Simulation summary

SevenNet-l3i5 (machine-learned potential) gives rhombohedral ZrHfAl$_4$C$_5$ (R3m) (-2% biaxial strain parallel to (11$\bar{2}$0)) a mean atomic volume of 11.7 Å³/atom. MS2 gives hexagonal GaCuS$_2$ (P6$_3$/mmc) (remark: doubtful: it includes the strain energy of another functional's geometry) a formation energy from the elements of -0.37 eV atom⁻¹. LDA gives trigonal ordered MoSe$_{0.5}$S$_{1.5}$ (P3m1) an electron band mass of 0.53 m₀. PET-OMAD-S+D3(BJ) (machine-learned potential) predicts that Al2AsSb (P-4m2) has a Hill-averaged shear modulus G$_H$ of 32.30 GPa, an E$_{VRH}$ of 82.60 GPa, an elastic tensor component C$_{11}$ of 110.6 GPa, an elastic tensor component C$_{12}$ of 26.41 GPa, an elastic tensor component C$_{13}$ of 48.57 GPa and an elastic tensor component C$_{33}$ of 91.49 GPa. GLLB-SC predicts that ZnSe has a theoretical lowest direct band-gap energy E$_{dir}$ of 2.288 eV. When ZnSe (F-43m) is measured, the band gap is 2.7 eV (p-type). LDA predicts that monoclinic ordered In$_{0.25}$Ga$_{0.75}$N (Cm) (+3% biaxial strain parallel to (100), zero out-of-plane strain) has an E$_{strain}$ of 26.68 meV atom⁻¹ and an average of the two in-plane principal stresses (tension taken as positive) of 11.57 GPa. GGA-PBEsol gives trigonal ordered Cd$_{0.75}$Zn$_{0.25}$Se (P3m1) a mean atomic volume of 26.6 Å³/atom. GGA-PBEsol predicts that Sr2TiRuO6 (I4/m) (-0.8% biaxial strain in the (001) plane) has an E$_{strain}$ of 1.901 meV atom⁻¹ and an average of the two in-plane principal stresses (tension taken as positive) of -2.844 GPa. GGA-PBEsol gives monoclinic PbSi$_2$N$_4$ (P2$_1$/m) (remark: doubtful) an orientationally averaged effective hole mass (harmonic average) of 1.551 m₀. HSE06@PBE predicts that hexagonal ordered WS$_{1.5}$Se$_{0.5}$ (P$\bar{6}$m2) (P$\bar{6}$m2 chemical order, 15% hetero-pairs) has a theoretical E$_g$ of 1.33 eV. PBE+U predicts that rhombohedral CoO (R3m) (-1% biaxial strain parallel to (0001)) has a largest local spin magnetic moment μ$_{spin}$ of 2.554 Bohr magnetons. In the lab, unstrained CoO (rock salt, Fm-3m) shows an ordered moment of 3.8 μB (for Co). GGA-PBEsol predicts that orthorhombic LaCsSi$_4$ (Pmmm) has a density of states N(E) averaged over approximately E$_F$ ± 0.2 eV of 0.314 states/eV per atom.